crystal	symmetry	theory	result
Ba₅Bi₂OSe	P4/mmm, No. 123	r²SCAN+rVV10 shifted to the HSE06 gap	computed absorption onset energy minus bandgap 0.04 eV; E_onset (direct absorption, α = 10/μm) 1.80 eV; linear absorption coefficient (direct transitions, 589 nm) 18 per μm; limiting efficiency of a 0.5-micrometre-thick solar cell based on the direct absorption spectrum 29.4 %
TlBa2NpO6	C2/m	r²SCAN shifted to the HSE06 gap	computed absorption onset energy minus bandgap 0.33 eV; E_onset (direct absorption, α = 10/μm) 3.23 eV; linear absorption coefficient (direct transitions, 589 nm) 0.00 per μm; limiting efficiency of a 0.5-micrometre-thick solar cell based on the direct absorption spectrum 7.1 %
Mg₃₀ZnNbO₃₂	P4/mmm, No. 123	r²SCAN shifted to the HSE06 gap	computed absorption onset energy minus bandgap 3.25 eV; E_onset (direct absorption, α = 10/μm) 6.44 eV; linear absorption coefficient (direct transitions, 589 nm) 0.00 per μm; limiting efficiency of a 0.5-micrometre-thick solar cell based on the direct absorption spectrum 0.3 %
Ti₂NiPtGe₂	Pm, No. 6	r²SCAN shifted to the HSE06 gap	computed absorption onset energy minus bandgap 0.76 eV; E_onset (direct absorption, α = 10/μm) 1.81 eV; linear absorption coefficient (direct transitions, 589 nm) 30 per μm; limiting efficiency of a 0.5-micrometre-thick solar cell based on the direct absorption spectrum 13.4 %
CaSbCl6	C2/m	r²SCAN+rVV10 shifted to the HSE06 gap	computed absorption onset energy minus bandgap 0.06 eV; E_onset (direct absorption, α = 10/μm) 0.96 eV; linear absorption coefficient (direct transitions, 589 nm) 0.00 per μm; limiting efficiency of a 0.5-micrometre-thick solar cell based on the direct absorption spectrum 11.6 %
AgCrZrS₄	Cm, No. 8	r²SCAN shifted to the HSE06 gap	computed absorption onset energy minus bandgap 0.12 eV; E_onset (direct absorption, α = 10/μm) 2.22 eV; linear absorption coefficient (direct transitions, 589 nm) 8.7 per μm; limiting efficiency of a 0.5-micrometre-thick solar cell based on the direct absorption spectrum 26.3 %
PtBr3	R-3	r²SCAN+rVV10 shifted to the HSE06 gap	computed absorption onset energy minus bandgap 0.01 eV; E_onset (direct absorption, α = 10/μm) 1.83 eV; linear absorption coefficient (direct transitions, 589 nm) 28 per μm; limiting efficiency of a 0.5-micrometre-thick solar cell based on the direct absorption spectrum 27.4 %
Cs₂AgCl₅	I4mm, No. 107	r²SCAN+rVV10 shifted to the HSE06 gap	computed absorption onset energy minus bandgap 0.23 eV; E_onset (direct absorption, α = 10/μm) 1.32 eV; limiting efficiency of a 0.5-micrometre-thick solar cell based on the direct absorption spectrum 24.5 %